{"compound": "NiCo2Se4", "space_group": "C2/m, #12", "system": "(010) slab, 3.5 Å film", "method": "DFT-r2SCAN", "DOS within ~0.2 eV of EF [states/eV per atom]": 0.768}
{"compound": "ordered Ga0.75Al0.25As", "space_group": "P21, #4", "method": "HSEsol", "theoretical maximum bandgap in the neighbourhood of the Fermi energy [eV]": 0.241, "theoretical occupied-unoccupied gap [eV]": 0.241, "expt.": "Ga0.75Al0.25As (alloy, F-43m): band gap 1.81 eV (film, 300 K, direct, reflectivity)"}
{"compound": "Hf5ZrSn2Ge", "space_group": "Amm2, #38", "method": "DFT-r2SCAN", "ρ_calc [g cm⁻³]": 11.25, "nearest-neighbor distance averaged over all atoms [Å]": 2.837, "a [Å]": 3.807, "lattice parameter b [Å]": 13.16, "c lattice constant [Å]": 7.619, "mean bond length at the Hf site for 11-fold coordination [Å]": 3.128}
{"compound": "ordered In0.6Al0.4P0.2Sb0.8", "space_group": "Cm, #8", "method": "MS-PBEl", "remark": "doubtful: it includes the strain energy of another functional's geometry", "ΔEf [eV per atom]": -0.17}
{"compound": "copper metagermanate", "space_group": "C2/m, #12", "system": "2D form, 1 layer", "method": "rVV10", "remark": "not the ground state", "ΔEf [eV per atom]": -1.20}
{"compound": "sodium manganate(VII)", "space_group": "P21/c, #14", "system": "neutral sodium vacancy, 24-atom cell, from the pure elements", "method": "DFT-r2SCAN", "formation energy [eV]": 5.87}
{"compound": "HfNb3V2N6", "space_group": "P3m1, #156", "method": "rMS-RPBEl", "DOS within ~0.4 eV of EF [states/eV per atom]": 0.314}
{"compound": "TaV5C6", "space_group": "C2/m", "system": "neutral V vacancy (site 3 of 3), 36-atom cell", "method": "HISS", "DOS within ~0.4 eV of EF [states/eV per atom]": 0.317}